1.6 µm, 1×10¹⁵ cm⁻³ doped AlGaAs2 layer by PBEsol -> energy above the parent binary compounds 4.4 meV/atom
2H-C layer 20 µm thick doped at 2×10¹⁵ cm⁻³ by PBEsol -> energy above the parent binary compounds 22.8 meV/atom
Ga2PSb under −2% strain by PBEsol -> energy above the parent binary compounds 72.2 meV/atom
1.05 µm, 1×10¹⁵ cm⁻³ doped Al3GaAs3P layer by PBEsol -> energy above the parent binary compounds 11.5 meV/atom
1 µm, 1×10¹⁵ cm⁻³ doped GaAs layer by PBEsol -> energy above the parent binary compounds 0.0 meV/atom
2H-AlGaN2 (thickness 5 µm, doping 1E17 cm⁻³) by PBEsol -> energy above the parent binary compounds 7.9 meV/atom
1.1 µm of Al3GaAs4, doped to 1e15 cm⁻³ by PBEsol -> energy above the parent binary compounds 3.2 meV/atom
0.5 µm In4AsP3 region doped to a level of 5 × 10¹⁶ per cm³ by PBEsol -> energy above the parent binary compounds 4.5 meV/atom